Formula, System, Theory, Remark, "Static dielectric constant in the c-plane, strain-clamped", "c-axis static dielectric constant, strain-clamped"
"Be and Si co-doped wurtzite GaN (8.33% and 8.33% of cation sites, respectively)", "zero stress, one Ga40Be4Si4N48 special quasirandom structure (SQS)", r2SCAN+rVV10, not checked against measurements, 9.68, 10.90